{"formula": "β-Si3N4", "sg": "P63/m", "case": "Ge on N's site, on the N site with 3 Si neighbours at a mean 1.74 Å, net spin 1 μB at charge -2 and 0 μB at charge -3", "xc": "DD-r²SCAN", "remark": "it has rearranged away from the named sites; one charge is never the lowest (negative U); such values missed their lab check", "reorganisation energy λ for q = -2, starting at the q = -3 equilibrium geometry [eV]": 1.78, "Huang–Rhys S of the final charge state -2 after a vertical transition at the geometry of charge state -3": 32, "1D effective phonon energy ħΩ, charge -2, -2/-3 CCD [meV]": 53, "reorganisation energy λ for q = -3, starting at the q = -2 equilibrium geometry [eV]": 1.57, "Huang–Rhys S of the final charge state -3 after a vertical transition at the geometry of charge state -2": 23, "1D effective phonon energy ħΩ, charge -3, -2/-3 CCD [meV]": 62}
{"formula": "zincite (zinc oxide)", "case": "hydrogen–copper defect pair (H_i–Cu_Zn), charge +1, Cs symmetry, local vibrational mode: the highest of 4, mainly a stretch of O-H", "xc": "HSE06 at r²SCAN's lattice", "vibrational frequency in the harmonic approximation [cm-1]": 3770}
{"formula": "wurtzite gallium nitride", "case": "nitrogen–boron defect pair (N_i–B_Ga), charge 0, spin 1/2, about Cs symmetry, nucleus: B with 4 N at 1.50 to 1.65 Å, part of the defect, 1.5 Å from the atom with the most spin", "xc": "DD-PBE0 on HSE06 geometries", "¹¹B Fermi contact term A_iso [MHz]": -17.6, "b(¹¹B) (A∥ = a + 2b) [MHz]": 2.64, "nuclear quadrupole coupling constant of ¹¹B [MHz]": -0.54, "N↑ − N↓ in the atom's Voronoi cell [electrons]": 0.001}
{"formula": "amorphous In-Ga-Zn oxide (In:Ga:Zn = 1:1:2)", "case": "In atom (neighbours O at 2.04, 2.09, 2.14, 2.22 and 2.27 Å; nearest metal Ga at 2.99 Å; 2.83 Å from the defect) at interstitial H (charge +1; as a hydroxyl; nearest metals In at 2.5 Å, In at 2.6 Å, Zn at 2.7 Å, In at 2.8 Å and Zn at 2.8 Å)", "xc": "r²SCAN ΔSCF", "remark": "not checked against measurements; a learned potential made the glass; without the cell's charged background, about 0.2 eV higher per unit of positive charge", "In 3d BE shift vs. mean In BE of the defect-free film [eV]": 0.24}
{"formula": "AlHCl* → AlH* + Cl* on Al/Ir-terminated IrAl(110)", "xc": "r²SCAN+rVV10//rev-vdW-DF2", "remark": "the same calculation in rev-vdW-DF2 missed its lab check; a bond is so stretched that an adsorbate may be little more than its pieces", "E_a from the adsorbed reactant [eV]": 1.27}
{"formula": "H-transfer step from adsorbed SiHF to the Mo(110) surface, SiHF* → SiF* + H*", "xc": "optB88-vdW//rev-vdW-DF2", "remark": "not checked against measurements", "surface reaction energy ΔE, each adsorbate in its own cell [eV]": -0.44}
{"formula": "aqueous-phase Si–N bond scission by HF + H3O⁺ in the SiCN model cluster Si(NH2)3-N(CH3)SiH3", "case": "with 3 extra water molecules treated explicitly, 1 mol L⁻¹ preassembled etchant, via an associative pathway", "xc": "ωB97M-V/SMD//B3LYP-D4", "remark": "this method missed its lab check; probably overstates the barrier, as another protonated group would leave first; a lower path may exist; ωB97M-V's Si-N barriers are far below those from measured etch rates", "gas-phase ΔE_el part of the activation Gibbs energy at 25 °C [kJ mol⁻¹]": 26.8, "implicit solvation contribution to the free energy barrier at 25 °C [kJ mol⁻¹]": 25.7, "zero-point energy contribution to the Gibbs free energy of activation at 25 °C [kJ mol⁻¹]": -7.7, "thermal enthalpy contribution to the Gibbs free energy of activation at 25 °C [kJ mol⁻¹]": 1.0, "−TΔS‡ at 25 °C [kJ mol⁻¹]": -3.8}
{"formula": "SiF3I/t-WSi2(112) (Si-terminated)", "xc": "rev-vdW-DF2", "zero-point energy change on adsorption (ΔZPE) [eV]": 0.02, "total net Bader charge summed over the adsorbate atoms [e]": -0.04, "adsorption-induced work function shift Δφ for a surface area of 1.24 nm² per adsorbate [eV]": 0.09, "highest harmonic wavenumber of the adsorbate [cm-1]": 942}
{"formula": "an extra Ca atom in amorphous Al2O3", "case": "charge +2, Fermi level at mid-gap, mean over cells' lowest sites", "xc": "PBEsol on r²SCAN geometries", "remark": "not checked against measurements; a learned potential made the glass; the glass settled further in some cells", "dissolution energy relative to bulk Ca [eV]": -3.26, "solution energy relative to an isolated Ca atom [eV]": -5.37}
{"formula": "HfO2", "sg": "P42/nmc", "case": "interstitial W", "xc": "r2SCAN", "remark": "this charge state isn't settled", "nearest-neighbor W-O distance (charge state +6) [Å]": 1.87, "nearest-neighbor W-O distance (charge state +4) [Å]": 2.09, "nearest-neighbor W-O distance (charge state +2) [Å]": 2.12}
{"formula": "the gas-phase reaction NiCp(allyl) → Ni(allyl) + Cp", "xc": "ωB97M-V//PBE0-D3(BJ)", "remark": "not checked against measurements; unsure, as CCSD(T) disagrees", "DH_298 (bond dissociation enthalpy) [kJ mol⁻¹]": 368.1, "Gibbs free energy of reaction at 298 K and 1 bar [kJ mol⁻¹]": 307, "Gibbs free energy of reaction at 500 K and 1 bar [kJ mol⁻¹]": 265, "Gibbs free energy of reaction at 700 K and 1 bar [kJ mol⁻¹]": 223}
{"formula": "InGaZnO4 in the amorphous state", "case": "O atom (of a hydroxyl; neighbours Zn at 1.96 Å (which has 4 O), Zn at 2.14 Å (5 O), Ga at 2.30 Å (6 O); H at 0.983 Å; 0.98 Å from the defect) at interstitial H (charge +1; as a hydroxyl; nearest metals Ga at 2.5 Å, Zn at 2.5 Å, Zn at 2.7 Å, Ga at 2.8 Å and Ga at 3.0 Å)", "xc": "r2SCAN", "remark": "not checked against measurements; a learned potential made the glass; includes a lasting rearrangement of the glass; without the cell's charged background, about 0.2 eV higher per unit of positive charge; with the core hole its sign may differ", "initial-state O 1s core-level shift (CLS) from the mean O binding energy in the defect-free film [eV]": 0.17, "ΔE_B(O 1s, initial state) with respect to the same site in the defect-free cell [eV]": 0.91}
{"formula": "amorphous SiBCN network in which 8% of the atoms are hydrogen (simulation cell Si28B24N54C8H10)", "case": "reaction Si-C + H2O → Si-OH + H-C of one molecule with one Si-C bond, reaction at Si having 2 Si–N and 2 Si–C bonds, cleaving a representative 2.01 Å bond to C that is 4-fold coordinated by Si at 91°, 115° and 117° to the cleaved bond", "xc": "r²SCAN+rVV10", "remark": "this method missed its lab check on reaction energies; the glass is a bond-switching model; other bonds change too; this glass's gap and easiest reactions may be those of defects", "Gibbs free energy of reaction at 25 °C with each gas at 1 bar [eV]": 1.85, "Gibbs free energy of reaction at 400 °C with each gas at 1 bar [eV]": 2.56, "Gibbs free energy of reaction at 900 °C with each gas at 1 bar [eV]": 3.48}
{"formula": "reaction 1/2 [RuF5]2(g) + 9/8 Si2H6(g) → RuSi(s) + 5/4 SiF4(g) + 27/8 H2(g)", "xc": "r²SCAN+rVV10//rev-vdW-DF2", "remark": "this method missed its lab check, putting depositions too far uphill", "electronic reaction energy ΔE_r [eV]": -11.52, "Δ_rG at 200 °C, p_i = 1 bar for every gas [eV]": -13.11, "Δ_rG at 300 °C, p_i = 1 bar for every gas [eV]": -13.42, "Δ_rG at 400 °C, p_i = 1 bar for every gas [eV]": -13.72}
{"formula": "the gas-phase dissociative ionization e⁻ + BBr2(SH) → BBr2 + SH⁺ + 2 e⁻", "xc": "PBE0-D3(BJ)//ωB97X-D3(BJ)", "remark": "not checked against measurements", "thermodynamic threshold energy at 0 K [eV]": 14.75}
{"formula": "InSb", "sg": "F-43m", "case": "antiphase boundary on (110), after sliding sideways from the ideal structure, under 2% compressive biaxial strain in the plane", "xc": "LDA on r²SCAN geometries", "remark": "not checked against measurements", "planar fault energy [mJ/m²]": 206}
{"formula": "Ga-doped wurtzite Al0.75Sc0.25N with Ga on 8.33% of cation sites", "case": "(0001) thin film under -2% biaxial strain, one quasirandom Al32Sc12Ga4N48 supercell", "xc": "r²SCAN+rVV10", "remark": "this method missed its lab check", "ε∞ (E ⊥ c)": 4.86, "extraordinary component of the high-frequency dielectric tensor, E ∥ c": 5.06}
{"formula": "ion-pair production in the gas phase (e + RuH2(CO)2 → CO⁺ + RuH2(CO)⁻ + e)", "xc": "r²SCAN-D4//ωB97X-D3(BJ)", "remark": "not checked against measurements", "thermodynamic threshold energy at 0 K [eV]": 14.71}
{"formula": "amorphous Ga-Zn oxide (Ga:Zn = 1:5)", "case": "Zn atom (neighbours O at 1.88, 1.93 and 1.98 Å; H at 1.59 Å; nearest metal Ga at 2.97 Å; 1.59 Å from the defect) at interstitial H (charge 0; as H on metal; nearest metals Zn at 1.6 Å, Zn at 1.7 Å, Zn at 2.6 Å, Zn at 2.7 Å and Ga at 3.3 Å)", "xc": "r2SCAN", "remark": "a learned potential made the glass; the structure isn't a minimum in HSE06; the isotropic part lacks core polarization; this form is never the stable one in HSE06", "zinc-67 isotropic hyperfine constant [MHz]": 13.4, "principal value of A(⁶⁷Zn) with the smallest magnitude [MHz]": 2.5, "intermediate-magnitude principal value of the ⁶⁷Zn hyperfine tensor [MHz]": 7.3, "largest-magnitude principal value of the ⁶⁷Zn hyperfine tensor [MHz]": 30.3}
{"formula": "the reaction SiOC(CF3)(CHC(CF3)(O))* → hfac* + Si* on Cu(111)", "case": "hfac: hexafluoroacetylacetonate", "xc": "optB88-vdW//rev-vdW-DF2", "remark": "not checked against measurements", "surface reaction energy ΔE, each adsorbate in its own cell [eV]": 0.36}
{"formula": "gaseous HfF(OH)2", "case": "name: fluorodihydroxohafnium", "xc": "ωB97M-V without VV10//ωB97X-D3(BJ)", "electric dipole moment [D]": 2.79}
{"formula": "PF adsorbed on the Ni/Si-terminated NiSi(111) surface", "xc": "rev-vdW-DF2", "minimum bond length from adsorbed-species phosphorus to surface silicon [Å]": 2.35, "minimum bond length from adsorbed-species phosphorus to surface nickel [Å]": 2.54, "F-P bond length of the adsorbed species [Å]": 1.64}
{"formula": "Sr in place of Hf at the 180° domain wall on (010) in polar orthorhombic (Pca21) Hf0.5Zr0.5O2", "case": "with the tetragonal pattern kept and the polar layers in register, cations ordered in planes that alternate along c, charge -2, defect at (0, 0, 0) of the non-polar parent's cell, one defect per 53 Å² of wall", "xc": "HSE06 on r²SCAN+rVV10 geometries", "remark": "not checked against measurements; the wall slides freely from some places; the wall is held partway through a step, so it depends on the defects' spacing; uncorrected for its images' field, which can attract the wall", "binding energy between defect and domain wall, E_b > 0 for attraction [eV]": 0.195}
{"formula": "rock-salt magnesium oxide", "case": "chlorine on the oxygen site (Cl_O), q = +1, n_def = 1 × 10²⁰ cm⁻³, no scattering by free carriers", "xc": "r²SCAN + T-matrix and Boltzmann transport", "remark": "this method missed its lab check on dopants that give free carriers; the defect's scattering is probably a little low", "κ_ph at 300 K for a 20 nm phonon-boundary scattering length [W m-1 K-1]": 16.3, "κ_ph at 300 K for a 100 nm phonon-boundary scattering length [W m-1 K-1]": 25.8, "κ_ph at 300 K for a 1000 nm phonon-boundary scattering length [W m-1 K-1]": 35.1}
{"formula": "A-type lanthanum oxide", "case": "sodium on the lanthanum site (Na_La)", "xc": "r2SCAN", "remark": "this charge state isn't settled", "nearest-neighbor Na-O distance (charge state +1) [Å]": 2.23, "off-center displacement of Na (charge state +1) [Å]": 0.45}
{"formula": "bilayer InSe (parallel, AbbA BccB stacking)", "case": "stacking read from the bottom up, capitals denote anions, electrostatically doped in a symmetric double-gate geometry, carrier temperature 300 K, ions clamped", "xc": "rev-vdW-DF2 with spin-orbit coupling", "remark": "not checked against measurements", "fraction of carriers in layer 1 from the bottom at a hole density of 3×10¹³ cm⁻²": 0.50, "fraction of carriers in layer 2 from the bottom at a hole density of 3×10¹³ cm⁻²": 0.50, "fraction of carriers in layer 1 from the bottom at a hole density of 1×10¹³ cm⁻²": 0.50, "fraction of carriers in layer 2 from the bottom at a hole density of 1×10¹³ cm⁻²": 0.50, "fraction of carriers in layer 1 from the bottom at a hole density of 0.3×10¹³ cm⁻²": 0.50, "fraction of carriers in layer 2 from the bottom at a hole density of 0.3×10¹³ cm⁻²": 0.50}
{"formula": "clean Ru(0001) surface", "case": "reaction HfCp(NMe2)3 → Hf(C5H5)(NMe2)2* + NMe2* (HfCp(NMe2)3 = (cyclopentadienyl)tris(dimethylamido)hafnium) at a full inhibitor layer of thiophene (bound by thiophene → C4H4S*; 2.5 per nm²), 1.57 nm² periodic slab, gas held at 10 Pa", "xc": "transition-state theory on rev-vdW-DF2//r²SCAN+rVV10", "remark": "not checked against measurements; the product can fall back, so it assumes a further step that takes 1 s; with estimated vibrations", "log10 of net reaction events per site per second at 150 °C, disregarding competing reactions": -29.1, "log10 of net reaction events per site per second at 250 °C, disregarding competing reactions": -27.5, "log10 of net reaction events per site per second at 350 °C, disregarding competing reactions": -26.3}
{"formula": "CO⁺ formation by elimination of neutral Mo(C2H4)(CO)4 from gas-phase Mo(C2H4)(CO)5⁺", "xc": "ωB97M-V//ωB97X-D3(BJ)", "remark": "not checked against measurements; far from the other functionals", "dissociation energy at 0 K [eV]": 8.15}
{"formula": "gaseous bis(acetylacetonato)platinum (Pt(acac)2)", "case": "C atom (bonded to H and 2 C; one of 2 alike), molecule in vacuo", "xc": "r²SCAN on r²SCAN+rVV10 geometries", "C Bader charge (ground state) [e]": 0.05, "Bader atomic charge q(C) in the core-hole final state, hole charge counted [e]": -1.27}
{"formula": "zirconium trialuminide", "sg": "No. 221", "case": "zirconium vacancy (V_Zr)", "xc": "r2SCAN", "remark": "this method missed its lab check on diffusion in compounds", "migration barrier [eV]": 3.62, "activation energy for diffusion (formation + migration), stoichiometric crystal at 300 °C [eV]": 4.29}
{"formula": "bare W(100)", "case": "one impact of a neutral 25 eV He atom, incident along the normal, on a line that passes 0.81 Å from W at the top and 1.67 Å from W 1.5 Å below the top, slab at 0 K", "xc": "RPBE on r²SCAN geometries", "remark": "not checked against measurements; one trajectory, not a mean; too near zero to tell its sign", "net impact-induced energy change after slab relaxation, counting departed species at rest and taking the unimpacted slab plus free projectile as zero [eV]": 0.01}
{"formula": "gas-phase dissociation CH2=CF⁻ → CF⁻ + CH2", "case": "parent molecule: 1-fluorovinyl radical", "xc": "ωB97M-V//ωB97X-D3(BJ)", "remark": "not checked against measurements", "dissociation energy at 0 K [eV]": 6.45}